LiLa2FeO6 (#148), gallium atom occupying an iron lattice site, 1 in 4 by PBEsol (remark: not the ground state) → net spin moment of the cell 11 μB, largest spin moment on one atom 2.209 μB
TiNi8 (#139), (110)-oriented surface, 15.8 Å film by PBEsol → magnetic moment 0.24 μB per atom
Zr4PdAu (#123), neutral gold-on-zirconium antisite (14-fold site), 24-atom cell by PBEsol+DMFT → largest lasting moment of a d shell in the paramagnet 0.026 μB, largest instantaneous moment of a d shell 0.790 μB
Pt7Au2 (#162), (0001)-oriented surface, 13.7 Å film by WC → density of states within about 0.2 eV of the Fermi level 1.499 states/eV per atom
FeCoPt4Ni2 (#139) by HSE06 (remark: doubtful: it includes the strain energy of another functional's geometry) → formation energy -0.42 eV per atom
HfTiNb2Ge2 (#42) by r²SCAN → volume 17.6 Å³ per atom
Ag7Cu2 (#164), platinum atom occupying a silver lattice site (site 2 of 4), 1 in 28 by HSE06 → density of states within about 0.4 eV of the Fermi level 0.221 states/eV per atom
TiNiSb (F-43m), (110) surface, 10.4 Å film by vdW-DF-C09 → work function 4.14 eV
Y3Pt2Au3 (P31m), neutral Pt-on-Au antisite, 24-atom cell, from the pure elements by OFR2 (remark: doubtful: it includes the strain energy of another functional's geometry) → formation energy -0.33 eV
Zr3AlN (Cmcm) by rev-vdW-DF2 → density of states within about 0.4 eV of the Fermi level 0.626 states/eV per atom
NbRuCoAl (P4mm), neutral Al-on-Nb antisite (next to 1 Al, 8 Co and 5 Nb), 48-atom cell by r2SCAN+rVV10 (remark: not the ground state) → density of states within about 0.4 eV of the Fermi level 0.453 states/eV per atom, spin polarisation near the Fermi level 38.25 %, net spin moment of the cell 13.18 μB, largest spin moment on one atom 1.642 μB
ZrTaCoSi2 (#119), (100)-oriented surface, 7.5 Å film by HSE12s (remark: doubtful: it includes the strain energy of another functional's geometry) → surface energy 2.32 J/m²